Calculated properties

1. Ba3C (P-31m), neutral H at an interstitial site (H_{i}), 24-atom simulation cell, Ba-rich chemical potentials: PET-MAD-S 1.6 (machine-learned potential) E_f -0.9 eV
2. SrHfSb2 (R-3m), neutral Sb vacancy, 28-atom cell, from the pure elements: r²SCAN+rVV10 (remark: doubtful: it includes the strain energy of another functional's geometry) E_f 3.4 eV
3. Ba2CoO4 (Pnma), neutral O vacancy (V_{O}) (5-fold site), 28-atom supercell, elemental reference states: r2SCAN meta-GGA (remark: not the ground state) E_f 2.4 eV
4. Mo3Re (P4/mmm), neutral Mo vacancy (next to 8 Mo), 32-atom cell, Re-rich: PET-OMAD-S (machine-learned potential) E_f 2.4 eV
5. ZrTiS4 (P-3m1), neutral Ti vacancy (V_{Ti}), 24-atom supercell, elemental reference states: vdW-DF-C09 E_f 7.5 eV
6. rock salt hafnium nitride (Fm-3m), neutral C at an interstitial site (C_{i}), 32-atom simulation cell, N-rich chemical potentials: DFT (PBE) (remark: doubtful) E_f 4.1 eV
7. GeSi4 (Cm), neutral Ge vacancy (V_{Ge}) (site 2 of 2), 30-atom simulation cell, Ge-rich chemical potentials: DFT (PBEsol) E_f 3.3 eV
8. GeSi5N8 (I-4), neutral Si vacancy (V_{Si}) (site 1 of 2), 28-atom supercell, elemental reference states: PET-OMat-S+D3(BJ) (machine-learned potential) E_f 10.5 eV
9. In4GaP5 (Cm), neutral In self-interstitial (In_{i}), 30-atom supercell, elemental reference states: DFT (PBEsol) E_f 2.7 eV
10. TiSnTaS6 (P3m1), neutral Ti vacancy (V_{Ti}), 36-atom supercell, elemental reference states: SCAN (remark: doubtful: it includes the strain energy of another functional's geometry) E_f 8.1 eV
11. Li2Ga (Cmcm), neutral Li vacancy (V_{Li}) (14-fold site), 36-atom simulation cell, Ga-rich chemical potentials: DFT-LDA (remark: doubtful: it includes the strain energy of another functional's geometry) E_f 0.3 eV
12. cadmium oxide (Fm-3m), neutral H at an interstitial site (H_{i}), 32-atom simulation cell, Cd-rich chemical potentials: PBEsol+D3(BJ) (remark: doubtful: it includes the strain energy of another functional's geometry) E_f -0.3 eV
13. ScTaB4 (Pmmm), neutral Sc-on-Ta antisite defect (Sc_{Ta}), 24-atom supercell, elemental reference states: DFT (PBEsol) E_f -0.1 eV
14. beta-silicon nitride, neutral N vacancy (V_{N}) (site 1 of 2), 28-atom simulation cell, Si-rich chemical potentials: DFT (PBEsol) (remark: doubtful: it includes the strain energy of another functional's geometry) E_f 3.7 eV
15. calcite calcium carbonate (R-3c), neutral Ca vacancy (V_{Ca}), 40-atom supercell, elemental reference states: DFT (PBEsol) E_f 10.0 eV
16. PtAu (R-3m), neutral Au self-interstitial (Au_{i}), 32-atom simulation cell, Au-rich chemical potentials: PET-OMAD-S (machine-learned potential) E_f 5.7 eV
17. ZrSnSe4 (Imma), neutral Zr-on-Sn antisite defect (Zr_{Sn}), 24-atom supercell, elemental reference states: DFT (PBE) E_f -3.3 eV
18. Zr3TiO8 (I-42m), neutral Zr interstitial, 24-atom cell, from the pure elements: optB88-vdW (remark: doubtful: it includes the strain energy of another functional's geometry) E_f 2.4 eV
19. NbSiC2 (P6_3mc), neutral Nb vacancy (V_{Nb}), 32-atom supercell, elemental reference states: DFT (PBEsol) (remark: doubtful: it includes the strain energy of another functional's geometry) E_f 3.8 eV
20. SC16 gallium arsenide, neutral As vacancy (V_{As}), 32-atom simulation cell, Ga-rich chemical potentials: PET-MAD-S 1.6 (machine-learned potential) E_f 1.9 eV
21. GeSe2, neutral Ge vacancy in a sheet, 36-atom cell, Ge-rich: SevenNet-l3i5 (machine-learned potential) E_f 2.8 eV
22. La2Sn2O7 (Fd-3m), neutral O vacancy (next to 4 La), 44-atom cell, from the pure elements: DFT (PBEsol) E_f 7.2 eV
23. Ti3WSi8 (C2), neutral Ti vacancy (V_{Ti}) (site 2 of 2), 36-atom supercell, elemental reference states: r2SCAN meta-GGA E_f 2.0 eV
24. ZrTiN2 (Cmmm), neutral N vacancy (V_{N}) (site 2 of 4), 32-atom supercell, elemental reference states: DFT (PBEsol) (remark: doubtful) E_f 3.1 eV
25. Si3Ge3N8 (Pm), neutral Si vacancy (V_{Si}) (site 1 of 3), 28-atom supercell, elemental reference states: MACE-MPA-0 (machine-learned potential) E_f 11.3 eV
26. GeSi2N4 (P2_1/m), neutral Si-on-Ge antisite defect (Si_{Ge}), 28-atom supercell, elemental reference states: PET-OMat-S (machine-learned potential) E_f -2.4 eV
27. In2AlAs3 (I-4m2), neutral As-on-Al antisite defect (As_{Al}), 30-atom supercell, elemental reference states: revTPSS (remark: doubtful: it includes the strain energy of another functional's geometry) E_f 2.1 eV
28. GaAlB4N6 (Cm), neutral N vacancy (V_{N}) (site 4 of 6), 36-atom supercell, elemental reference states: r²SCAN+D3(BJ)-ATM E_f 5.0 eV
29. gray selenium, neutral H at an interstitial site (H_{i}), 27-atom supercell, elemental reference states: PBE+D3(BJ) (remark: doubtful: it relaxed to a cell whose proportions differ from the given one's by over 8%) E_f 1.0 eV
30. Li2Si (R-3m), neutral Li vacancy (V_{Li}) (13-fold site), 24-atom simulation cell, Si-rich chemical potentials: revPBE (remark: doubtful: it includes the strain energy of another functional's geometry) E_f 0.8 eV
31. rock salt niobium carbide, neutral Nb vacancy (V_{Nb}), 32-atom simulation cell, Nb-rich chemical potentials: rev-vdW-DF2 (remark: doubtful: it includes the strain energy of another functional's geometry) E_f 5.0 eV
32. Mg5Zn2O7 (C2/m), neutral H at an interstitial site (H_{i}), 42-atom supercell, elemental reference states: DFT (PBE) E_f 2.9 eV